the gas-phase dissociative ionization e⁻ + Si(NMe2)3(OiPr) → Si(NMe2)3 + OiPr⁺ (rearranged) + 2 e⁻ was studied in PBE0-D3(BJ)//ωB97X-D3(BJ) (remark: not checked against measurements), where its thermochemical threshold Eth(0 K) equals 10.63 eV.
the gas-phase dissociative ionization e⁻ + Ga(MeCp)Me2 → GaMe2 + MeCp⁺ + 2 e⁻ was studied in B2GP-PLYP-D3(BJ)//ωB97X-D3(BJ) (remark: not checked against measurements; a ground state's spin is unsure), where its thermochemical threshold Eth(0 K) equals 10.89 eV.